Simulation summary

With effective-mass theory with HSE06 parameters and dopant level, we obtain for germanium-doped GaAs with a dopant concentration of 1×10¹³ cm⁻³ under an applied strain of +0.3% (remark: the next with an even envelope) a level spacing ΔE (ground to next level) of 13.0 meV.